Calculated properties

| crystal | system | functional | remark | mean formation energy per adsorbate (4.0 per nm², against N2(g)) [eV] | mean formation energy per adsorbate (6.0 per nm², against N2(g)) [eV] | mean formation energy per adsorbate (8.0 per nm², against N2(g)) [eV] |
|---|---|---|---|---|---|---|
| an adlayer of atomic N on Si-terminated Mo5Si3(110) | 1.01 nm² cell | r2SCAN+rVV10//rev-vdW-DF2 | not checked against measurements; lies above a mixture of thinner and denser layers in rev-vdW-DF2 | -0.86 | -0.73 | -0.68 |